Simulation summary

crystal, space group, system, functional, result
2H-LiNbS2, -, "-3.6% uniaxial strain along [11-20], other dimensions held", CHGNet 0.3.0 (machine-learned potential), wavenumber of the lowest-lying optical phonon at the Brillouin zone centre (negative if imaginary) 47.76 cm^-1
orthorhombic Ge3Si5, Cmm2, -1.6% uniaxial strain along [010], GFN1-xTB (tight binding), wavenumber of the lowest-lying optical phonon at the Brillouin zone centre (negative if imaginary) 70.56 cm^-1
orthorhombic nickel monosilicide, Pnma, +2.4% uniaxial strain along [001], r2SCAN meta-GGA, wavenumber of the lowest-lying optical phonon at the Brillouin zone centre (negative if imaginary) 157.6 cm^-1
orthorhombic Na2NiO2, Immm, "+3% uniaxial strain along [100], other dimensions held", PET-MAD-S 1.6 (machine-learned potential), wavenumber of the lowest-lying optical phonon at the Brillouin zone centre (negative if imaginary) 145.9 cm^-1
rutile stannic oxide, P4_2/mnm, "+2% uniaxial strain along [001], other dimensions held", GGA-PBEsol, wavenumber of the lowest-lying optical phonon at the Brillouin zone centre (negative if imaginary) 117.6 cm^-1
Se, P3121, -, vdW-DF-cx, wavenumber of the lowest-lying optical phonon at the Brillouin zone centre (negative if imaginary) 128.6 cm^-1
Pb2TiSnO6, Amm2, -, MACE-MPA-0 (machine-learned potential), wavenumber of the lowest-lying optical phonon at the Brillouin zone centre (negative if imaginary) -70.38 cm^-1
rhombohedral GaAl4P5, R3m, -, PET-OMat-S+D3(BJ) (machine-learned potential), wavenumber of the lowest-lying optical phonon at the Brillouin zone centre (negative if imaginary) 63.80 cm^-1
tetragonal Al2AsSb, P4/mmm, at 2 GPa, PET-OMAD-S (machine-learned potential), wavenumber of the lowest-lying optical phonon at the Brillouin zone centre (negative if imaginary) -67.83 cm^-1
tetragonal NbTaC2, P4/mmm, -, PET-MAD-S 1.6 (machine-learned potential), wavenumber of the lowest-lying optical phonon at the Brillouin zone centre (negative if imaginary) 28.79 cm^-1
trigonal Hf4S7Se, P3m1, -1.5% biaxial strain in the (0001) plane, PBE+D3(BJ), wavenumber of the lowest-lying optical phonon at the Brillouin zone centre (negative if imaginary) 59.53 cm^-1
LuYO3, P3m1, -, MACE-MPA-0+D3(BJ) (machine-learned potential), wavenumber of the lowest-lying optical phonon at the Brillouin zone centre (negative if imaginary) 116.0 cm^-1
2H-carborundum, P6_3mc, -, PET-OMat-S (machine-learned potential), wavenumber of the lowest-lying optical phonon at the Brillouin zone centre (negative if imaginary) 256.3 cm^-1
2H-WSSe, -, "+2% biaxial strain in the (0001) plane, other dimensions held", PBE+D3(BJ), wavenumber of the lowest-lying optical phonon at the Brillouin zone centre (negative if imaginary) 25.35 cm^-1; mean electronic dielectric constant ε∞ 12.51; long-wavelength refractive index n∞ averaged over polarisation directions 3.537
rhombohedral yttrium monoaluminate, R-3c, +1% biaxial strain in the (0001) plane, PET-MAD-S 1.6 (machine-learned potential), wavenumber of the lowest-lying optical phonon at the Brillouin zone centre (negative if imaginary) 14.37 cm^-1
ScInN2, P-3m1, -, PET-MAD-S 1.6 (machine-learned potential), wavenumber of the lowest-lying optical phonon at the Brillouin zone centre (negative if imaginary) 79.05 cm^-1